Crystal	Theory	W_sep [J/m^2]	Minimum interfacial distance [Å]	Interface dipole Δ [eV]
P-3m1 SrZn2As2(10-11) on I-42d AgAlSe2(110)	r2SCAN+rVV10	0.551	2.53	-1.29